transition-state theory on optB88-vdW//r2SCAN+rVV10 predicts that the reaction O-H* + HfCp(NMe2)3 → O-Hf(C5H5)(NMe2)2* + HNMe2 (HfCp(NMe2)3 = (cyclopentadienyl)tris(dimethylamido)hafnium) at a full inhibitor layer of 1,3-dimethylimidazol-2-ylidene (bound by IMe + H* → C5H9N2*; 0.7 per nm²) on amorphous SiO2 film surface with an areal OH density of 4.1/nm² (1.45 nm² supercell, gas pressure 10 Pa) (remark: not checked against measurements; an unconfirmed saddle; one patch of a glass that a learned potential made; the separated products may be too high; the slab has a lower form; with estimated vibrations) has a base-10 logarithm of the per-site net rate in s⁻¹ at 150 °C, assuming no competing reactions of 4.1, a base-10 logarithm of the per-site net rate in s⁻¹ at 250 °C, assuming no competing reactions of 4.1 and a base-10 logarithm of the per-site net rate in s⁻¹ at 350 °C, assuming no competing reactions of 4.0.